Simulation summary

Task: estimate the HSE06 hybrid DFT result for an In atom (bonded to 3 O at 2.08 to 2.16 Å and 1 N at 2.16 Å; bonded to the added N; 6.0 Å into the amorphous InGa3Zn2O8 from the interface) at an O vacancy with added N (charge -1; 6.2 Å into the amorphous InGa3Zn2O8 from the interface) in a stack of amorphous HfO2 on amorphous InGa3Zn2O8 (remark: one small model of the interface; includes a wider rearrangement of the stack).
Answer: ground-state IAO charge of In 1.16 e